{"formula": "La8Bi3SbTe4", "sg": "R-3m", "xc": "r2SCAN+rVV10", "absolute value of the nuclear quadrupole coupling constant of antimony [MHz]": 19.7, "maximum antimony nuclear quadrupole resonance (NQR) frequency [MHz]": 5.90}
{"formula": "CaPdAl3", "sg": "P21/m", "xc": "r2SCAN meta-GGA", "principal EFG component V_zz at the Ca site [×10²¹ V/m²]": 2.57, "EFG asymmetry (Ca)": 0.02, "absolute value of the nuclear quadrupole coupling constant of calcium [MHz]": 2.54, "maximum calcium nuclear quadrupole resonance (NQR) frequency [MHz]": 0.544, "principal EFG component V_zz at the Pd site [×10²¹ V/m²]": -2.59, "EFG asymmetry (Pd)": 0.75}
{"formula": "Sr2RhP", "sg": "R3m", "xc": "r2SCAN+rVV10", "electronic DOS at the Fermi energy [per eV per atom]": 0.78}
{"formula": "LiPaZrSe4", "sg": "Imma", "xc": "r2SCAN+rVV10", "E_form [eV/atom]": -1.53}